Computed values

At the r2SCAN+rVV10 level, the lanthanum ruthenium fluoride LaRuF7 (P21/c, No. 14) (spin-unpolarized) shows a density ρ of 5.34 g cm⁻³, a crystal binding energy relative to isolated atoms of 4.91 eV per atom and a density of states at the Fermi level of 0.865 per eV per atom. At the r2SCAN level, the (010) surface of Bi2Fe4O9 (Pbam) shows a specific surface energy of 0.81 J/m². According to r2SCAN, Cu6ZnSn intermetallic (P4/mmm, No. 123) has an atomic volume of 14.6 Å³ per atom. At the r2SCAN level, the lanthanum hafnium oxide LaHfO (P-3, No. 147) shows an E_f of -1.99 eV per atom. At the r2SCAN+rVV10 level, YAu4P2F (Cmmm, No. 65) shows a density ρ of 10.36 g cm⁻³, a formation energy ΔEcp relative to the most competing phases of 204 meV per atom, a crystal binding energy relative to isolated atoms of 4.35 eV per atom and a density of states at the Fermi level of 0.18 per eV per atom. According to r2SCAN+D4, the bismuth gallium selenide BiGaSe2 (R-3m, No. 166) has an atomic volume of 25.8 Å³ per atom. According to r2SCAN, the zirconium arsenide Zr3As (I4/mmm, No. 139) has a net magnetization of 0.17 μB/atom. At the r2SCAN level, the nickel palladium boride Ni2Pd16B3 (C2/m, No. 12) shows an E_f of -0.15 eV per atom. According to r2SCAN+rVV10, GeV2O7 (Cmmm, No. 65) has a density ρ of 4.38 g cm⁻³, a formation energy ΔEcp relative to the most competing phases of 240 meV per atom and a crystal binding energy relative to isolated atoms of 5.47 eV per atom. At the r2SCAN level, the scandium titanium niobium sulfide ScTi2Nb5S12 (P321, No. 150) shows a density ρ of 4.47 g cm⁻³, a formation energy ΔEcp relative to the most competing phases of 74 meV per atom, a crystal binding energy relative to isolated atoms of 5.54 eV per atom and a density of states at the Fermi level of 0.31 per eV per atom. According to r2SCAN, Hf2Ga3 intermetallic (Fdd2, No. 43) has a net magnetization of 0.00 μB/atom. At the r2SCAN level, the sodium iron ruthenium oxide Na2Fe2Ru2O9 (P-3c1, No. 165) shows an E_f of -1.40 eV per atom. According to r2SCAN, the lanthanum iron oxide La2Fe3O7 (P21, No. 4) has a compression modulus of 108 GPa. At the r2SCAN+U level, the beryllium manganese oxide BeMn3O4 (I-42m, No. 121) shows a maximum atomic magnetic moment μ_max of 4.02 μ_B, a spontaneous magnetization of 0.00 T and an energy advantage of parallel spin alignment over the best alternative arrangement of -189.1 meV per magnetic atom. According to r2SCAN, Ag2HfGeO5 (P21/c, No. 14) has a density ρ of 7.62 g cm⁻³, a formation energy ΔEcp relative to the most competing phases of 34 meV per atom and a crystal binding energy relative to isolated atoms of 5.25 eV per atom. At the PBEsol level, Co4Rh5Be3 intermetallic (P4/mmm, No. 123) (remark: the magnetic order is undecided) shows a maximum atomic magnetic moment μ_max of 1.84 μ_B, a spontaneous magnetization of 0.00 T, a Fermi-level spin polarization magnitude of 0.00 % and an energy advantage of parallel spin alignment over the best alternative arrangement of -2 meV per magnetic atom. At the r2SCAN level, Rb2KZrSeIF4 (I4mm, No. 107) shows a calculated VBM–CBM gap of 4.09 eV. At the G0W0 with spin-orbit coupling level, tritantalum pentanitride (Cmcm, No. 63) shows a calculated VBM–CBM gap of 2.22 eV. According to PBEsol+DMFT at 600 K with a fixed double counting, paramagnetic, Ti2VGa (Cmcm) (double counting: fixed, bands: pbesol, kelvin: 600) has a DMFT bandgap Eg in the PM phase of 0.0 eV, a mass renormalisation factor within DMFT of 1.38, a γ per formula unit (DMFT) of 11.0 mJ/(mol K²), a largest long-lived local moment along one axis in paramagnetic DMFT of 0.60 μ_B and a largest equal-time local moment along one axis in DMFT of 1.98 μ_B. According to r2SCAN+U+rVV10, Ni2Fe2O3(SeO3)2 (P321, No. 150) has a compression modulus of 62 GPa. According to r2SCAN, at 300 K with vibrations, the magnesium nickel oxide Mg5Ni3O8 (I4/mmm, No. 139) has a V(300 K) from r2SCAN with phonon contributions of 9.35 Å³ per atom. According to r2SCAN, lithium scandium oxide (I41/amd, No. 141) has a shear modulus of 87 GPa and a Young's modulus of 214 GPa. According to r2SCAN+DMFT at 600 K with a fixed double counting, the nickel vanadium silicide Ni2VSi (P63/mmc, No. 194) (double counting: fixed, bands: r2scan, kelvin: 600) has a minimum of the magnetic-ion character at the VBM and at the CBM (DMFT, 0 if gapless or if the gap is set by a wide band) of 0.00 %. According to r2SCAN+U, diiron trioxide (P-31c, No. 163) has a net magnetization of 1.00 μB/atom. As measured, Fe2O3 (maghemite (γ)) has a saturation moment per atom of 0.5 μB.